| compound | case | method | Wiberg bond index (WBI) for the new Ga-F bond |
|---|---|---|---|
| first intermediate in the aqueous cleavage of the Ga-O bond of Ga(OH)2(H2O)-OIn(OH)2(H2O) (a cluster model of an oxide of In, Ga, Zn or Sn, such as IGZO or ITO) by HF2⁻ | 3 further explicit waters, etchant at 1 mol/L, a path on which the metal first binds the new group; at this point: with the bond whole and a new group other than water on the metal | ωB97M-V/SMD//B3LYP-D4 | 0.41 |